Calculated properties

| Formula | Case | Theory | Remark | Result |
|---|---|---|---|---|
| interstitial O in amorphous In-Ga-Zn-O with an In:Ga:Zn atomic ratio of 3:1:1 | at a site where it rests at charge 0 as a peroxide ion, with O bonded to In at 2.16 Å, In at 2.26 Å, In at 2.42 Å, and O bonded to In at 2.23 Å, In at 2.30 Å, In at 2.35 Å | DD-PBE0 | a learned potential made the glass; not checked against measurements, and a related check on crystals missed; a single hole may be bound too weakly; one site in one model | (0/−) acceptor level below the conduction band 0.36 eV; (−/2−) double acceptor level below the conduction band 1.15 eV; (0/−) acceptor level above the valence band 2.72 eV; (−/2−) double acceptor level above the valence band 1.92 eV |
| peroxide defect formed by hole self-trapping (charge state +2) in amorphous In-Ga-Zn-O (In:Ga:Zn = 4:1:1) | on atoms within a few Å of an O site at the top of the valence band, originally bonded to Zn at 1.92 Å, Zn at 1.92 Å, In at 2.04 Å | HSE06 | a learned potential made the glass; not checked against measurements, and a related check on crystals missed; one site in one model | (2+/0) transition level below the conduction band 1.27 eV; (2+/0) transition level above the valence band 1.10 eV |
| self-trapped-hole peroxide center with net charge +2 in amorphous In-Zn mixed oxide ([In]:[Zn] = 1:3) | on atoms within a few Å of an O site at the top of the valence band, originally bonded to Zn at 1.93 Å, Zn at 2.03 Å, In at 2.09 Å | r2SCAN | a learned potential made the glass; not checked against measurements, and a related check on crystals missed; one site in one model | (2+/0) transition level below the conduction band 0.62 eV; (2+/0) transition level above the valence band 0.22 eV |
| an O vacancy in amorphous In-Ga-Zn oxide (In:Ga:Zn = 1:1:4) | mean over samples | HISS | a learned potential made the glass; not checked against measurements | defect level +2/0 below E$_C$ (positive = below the CBM), with each charge state at its minimum-energy site 0.09 eV |
| F occupying the oxygen site in amorphous 2:3:1 In-Ga-Zn oxide | at an O site originally bonded to Ga at 1.87 Å, Ga at 2.04 Å, In at 2.26 Å, In at 2.41 Å | HISS | a learned potential made the glass; not checked against measurements; one site in one model; may include the glass's own relaxation | (+/−) transition level below the conduction band -0.56 eV |
| O-site N in amorphous In-Ga mixed oxide ([In]:[Ga] = 1:1) | at an O site originally bonded to Ga at 1.83 Å, In at 2.11 Å, In at 2.16 Å | HSE06 (relaxed in HSE06) | a learned potential made the glass; not checked against measurements, and a related check on crystals missed; the RPA puts such levels lower in energy; one site in one model | (+/−) transition level below the conduction band 0.82 eV |
| interstitial O in non-crystalline In-Zn oxide of metal ratio In:Zn = 5:1 | at a site where it rests at charge 0 as a peroxide ion, with O bonded to Zn at 2.05 Å, In at 2.30 Å, In at 2.37 Å, and O bonded to In at 2.12 Å, In at 2.23 Å, In at 2.39 Å | HSE06 (relaxed in HSE06) | a learned potential made the glass; not checked against measurements, and a related check on crystals missed; the RPA puts such levels lower in energy; one site in one model | (0/2−) transition level below the conduction band 0.58 eV |
| Cl occupying the oxygen site in amorphous 1:3:6 In-Ga-Zn oxide | at an O site originally bonded to Ga at 1.83 Å, Zn at 2.04 Å, In at 2.13 Å | HISS | a learned potential made the glass; not checked against measurements; one site in one model | (+/−) transition level below the conduction band -0.37 eV |
| O-site N in amorphous In-Ga mixed oxide ([In]:[Ga] = 3:1) | at an O site originally bonded to Ga at 1.84 Å, Ga at 1.88 Å, In at 2.18 Å | DD-PBE0 | a learned potential made the glass; not checked against measurements, and a related check on crystals missed; a single hole may be bound too weakly; one site in one model | (+/0) donor level below the conduction band 0.64 eV; (0/−) acceptor level below the conduction band 0.90 eV; (+/0) donor level above the valence band 2.36 eV; (0/−) acceptor level above the valence band 2.10 eV |
| interstitial O in loosely packed, low-density amorphous InGaZnO$_4$ (5.53 g/cm³) | at a site where it rests at charge 0 as a peroxide ion, with O bonded to Ga at 1.86 Å, and O bonded to Zn at 2.12 Å, Zn at 2.14 Å, In at 2.22 Å | r2SCAN | a learned potential made the glass; not checked against measurements, and a related check on crystals missed; a single hole may be bound too weakly; one site in one model | (0/−) acceptor level below the conduction band 0.27 eV; (−/2−) double acceptor level below the conduction band 0.80 eV; (0/−) acceptor level above the valence band 1.22 eV; (−/2−) double acceptor level above the valence band 0.69 eV |
| F on O's site in amorphous In-Ga oxide (In:Ga = 1:2) | at an O site originally bonded to Ga at 1.81 Å, Ga at 1.86 Å, In at 2.06 Å | DD-PBE0 | a learned potential made the glass; not checked against measurements; one site in one model; the ion has left its site, so it's more like an interstitial near a neutral vacancy | (+/−) transition level below the conduction band 0.06 eV |
| N on O's site in amorphous Ga-Zn oxide (Ga:Zn = 2:1) | at an O site originally bonded to Ga at 1.84 Å, Ga at 1.88 Å, Zn at 1.96 Å | r2SCAN | a learned potential made the glass; not checked against measurements, and a related check on crystals missed; a single hole may be bound too weakly; one site in one model | (+/0) donor level below the conduction band 1.43 eV; (0/−) acceptor level below the conduction band 1.38 eV; (+/0) donor level above the valence band 0.22 eV; (0/−) acceptor level above the valence band 0.28 eV |
| self-trapped-hole peroxide center with net charge +2 in amorphous Ga-Zn mixed oxide ([Ga]:[Zn] = 1:1) | on atoms within a few Å of an O site at the top of the valence band, originally bonded to Zn at 1.86 Å, Ga at 1.97 Å, Zn at 2.01 Å, Zn at 2.01 Å | DD-PBE0 | a learned potential made the glass; not checked against measurements, and a related check on crystals missed; one site in one model | (2+/0) transition level below the conduction band 2.33 eV; (2+/0) transition level above the valence band 1.49 eV |
| F occupying the oxygen site in amorphous 1:4:1 In-Ga-Zn oxide | at an O site originally bonded to Ga at 1.83 Å, Ga at 1.87 Å, In at 2.25 Å | HISS | a learned potential made the glass; not checked against measurements; one site in one model | (+/−) transition level below the conduction band -0.32 eV |
| O_i in a-Ga$_2$O$_3$ | at a site where it rests at charge 0 as a peroxide ion, with O bonded to Ga at 1.92 Å, Ga at 2.08 Å, and O bonded to Ga at 1.89 Å, Ga at 2.10 Å | HSE06 | a learned potential made the glass; not checked against measurements, and a related check on crystals missed; a single hole may be bound too weakly; one site in one model | (0/−) acceptor level below the conduction band 1.41 eV; (0/−) acceptor level above the valence band 2.26 eV |
| N occupying the oxygen site in amorphous 1:2:1 In-Ga-Zn oxide | at an O site originally bonded to Ga at 1.84 Å, Zn at 1.92 Å, In at 2.10 Å | r2SCAN | a learned potential made the glass; not checked against measurements, and a related check on crystals missed; a single hole may be bound too weakly; one site in one model; includes a lasting rearrangement of the glass | (0/−) acceptor level below the conduction band 0.20 eV; (0/−) acceptor level above the valence band 1.47 eV |